DFT results

Calculations on the reaction O-W(NtBu)2(NMe2)* + H2 → O-WH(NtBu)2* + HNMe2 (co-reactant's ligand exchange; following O-H* + W(NtBu)2(NMe2)2 → O-W(NtBu)2(NMe2)* + HNMe2; the grafted W is bonded to one O of the surface) on α-cristobalite SiO₂(101) surface with 4.9 single silanol groups/nm² (lateral cell size 1.63 nm²) with r²SCAN+rVV10 yield an energy of the slab's highest occupied state with respect to vacuum prior to reaction of -5.58 eV, an E_LUMO of the slab vs. vacuum (before the step) of -1.39 eV and a change in outward electric dipole moment per cell on forming the activated complex from the unreacted surface of 0.10 e Å.